DFT results

Q: What does B3LYP-D4/C-PCM with 12 explicit outer waters give for aqueous [Sn(NH3)2(H2O)2]²⁺ (seesaw, singlet)?
A: The mean bond length from Sn to ammonia is 2.321 Å, the mean bond length from Sn to water is 2.502 Å, the number of hydrogen bonds donated to the outer waters is 6 and the number of hydrogen bonds accepted from the outer waters is 1.